{"compound": "Ca3GeN3", "space_group": "R-3", "method": "DFT-r2SCAN", "bulk modulus [GPa]": 82}
{"compound": "Fe3GaGe2", "space_group": "P6/mmm", "system": "(20-21) surface, slab: large", "method": "RPBE", "adsorption energy of O by RPBE [eV]": -0.093}